Simulation summary

clean Cu(111) vs. amorphous SiO2 with 4.1 OH/nm², initial uptake of tetraisopropoxohafnium after the inhibitor aniline (100 Pa; a full layer wherever it stays), gas-phase precursor at a pressure of 10 Pa by transition-state theory on optB88-vdW//r2SCAN+rVV10 (no better than guessing on published processes) (remark: r2SCAN+rVV10 missed its lab check on sticking probabilities; first steps on ideal surfaces, not a film's selectivity; one patch of a glass that a learned potential made; the slab has a lower form; this approach missed its lab check on selectivity; uptake on Cu(111) is rough) => log10 of the uptake rate on Cu(111) over that on SiO2 (150 °C) 0.0